Simulation summary

| formula | system | functional | remark | result |
|---|---|---|---|---|
| freestanding (111)-oriented nonpolar Pbcn HfO₂ thin film with a thickness of 5 cation layers | Miller indices referred to a 4.9 × 5.7 × 5.2 Å cell, 4 H₂O adsorbed per 48 Å² surface cell on each side | r2SCAN+rVV10 | not checked against measurements; some molecules are loosely bound and turn easily; sensitive to the arrangement of H | mean length of the bonds from μ_2-OH to cations on the lower-vacuum-level face 2.12 Å; ⟨q_Bader⟩ for OH coordinated by 2 cations on the lower-E_vac surface -0.68 e; mean Bader charge of H2O bound to no cations (at the face with the lower vacuum level) -0.01 e; average cation–H₂O bond length for H₂O coordinated to 1 cation on the lower-vacuum-level face 2.28 Å; mean QTAIM charge of H₂O bonded to 1 cation at the surface with the lower vacuum energy level 0.00 e |
| a free-standing (010) film of 6 cation layers cut from non-polar orthorhombic (Pbcn) Hf0.5Zr0.5O2 | indexed on a 4.9 × 5.7 × 5.2 Å cell, Hf and Zr in alternate planes, with 1 H2O taken up on each face per 26 Å² cell | r2SCAN+rVV10 | not checked against measurements; it may have no barrier to the lower form; sensitive to the arrangement of H; only metastable | mean length of the bonds from μ_2-OH to cations on the lower-vacuum-level face 2.13 Å; ⟨q_Bader⟩ for OH coordinated by 2 cations on the lower-E_vac surface -0.68 e |
| slab model of the orthorhombic Pca21 ZrO₂ (101) surface (free-standing, 8 cation layers) | bulk P along [001], NH₃ surface density of 1 per 37 Å² on each of the two faces | r2SCAN+rVV10 | not checked against measurements; it may have no barrier to the lower form; only metastable | average M–OH distance for OH bridging 2 metal centers on the P− side 2.22 Å; average Bader charge q_B of OH bridging 2 cations on the negatively polarised face -0.70 e |